## W(110) + (2×1)-O(3-fold hollow) at θ = 1/2, tetrakis(dimethylamido)hafnium adsorbed on a full inhibitor layer of (dimethylamino)trimethylsilane (bound by SiMe3(NMe2) → SiC3H9* + C2H6N*; 1.2 per nm²), cell footprint 1.70 nm²
transition-state theory on rev-vdW-DF2//r2SCAN+rVV10 results
remark: not checked against measurements; with estimated vibrations
activation energy for molecular desorption from the Arrhenius equation at 250 °C: 0.64 eV
decadic logarithm of the molecular desorption rate constant in s⁻¹ at 150 °C: 11.4
decadic logarithm of the molecular desorption rate constant in s⁻¹ at 250 °C: 12.9

## amorphous SiO2 with 4.1 OH/nm², bis(ethylcyclopentadienyl)ruthenium adsorbed on a full inhibitor layer of benzoic acid (bound by PhCOOH + OH* → C7H5O2* + H2O; 3.4 per nm²), less one molecule per cell,, cell footprint 1.45 nm²
transition-state theory on r2SCAN+rVV10 results
remark: not checked against measurements; one patch of a glass that a learned potential made; the slab has a lower form; with estimated vibrations
activation energy for molecular desorption from the Arrhenius equation at 250 °C: 1.13 eV
log10 of the prefactor of molecular desorption in s⁻¹ at 250 °C: 18.2
decadic logarithm of the molecular desorption rate constant in s⁻¹ at 150 °C: 4.7
decadic logarithm of the molecular desorption rate constant in s⁻¹ at 250 °C: 7.3
decadic logarithm of the molecular desorption rate constant in s⁻¹ at 350 °C: 9.1

## amorphous HfO2 with 6.7 OH/nm², MoO2Cl2 adsorbed on a full inhibitor layer of bis(dimethylamino)dimethylsilane (bound by SiMe2(NMe2)2 + H* → SiC4H12N* + C2H7N; 1.7 per nm²), cell footprint 1.19 nm²
transition-state theory on optB88-vdW//r2SCAN+rVV10 results
remark: not checked against measurements; one patch of a glass that a learned potential made; with estimated vibrations
activation energy for molecular desorption from the Arrhenius equation at 400 °C: 1.59 eV
decadic logarithm of the molecular desorption rate constant in s⁻¹ at 250 °C: 2.6
decadic logarithm of the molecular desorption rate constant in s⁻¹ at 400 °C: 6.0
decadic logarithm of the molecular desorption rate constant in s⁻¹ at 550 °C: 8.2

## clean (10-10) facet of Ru, MoCl5 adsorbed on a full inhibitor layer of (dimethylamino)trimethylsilane (bound by SiMe3(NMe2) → SiC5H14N* + ½ H2; 2.2 per nm²), less one molecule per cell,, cell footprint 0.92 nm²
transition-state theory on optB88-vdW//r2SCAN+rVV10 results
remark: not checked against measurements; its electronic state is in doubt; r2SCAN+rVV10's magnetism here may be an artefact; the inhibitors move aside, over an unknown barrier; with estimated vibrations
activation energy for molecular desorption from the Arrhenius equation at 400 °C: 5.74 eV
decadic logarithm of the molecular desorption rate constant in s⁻¹ at 250 °C: -36.2
decadic logarithm of the molecular desorption rate constant in s⁻¹ at 400 °C: -23.9
decadic logarithm of the molecular desorption rate constant in s⁻¹ at 550 °C: -16.1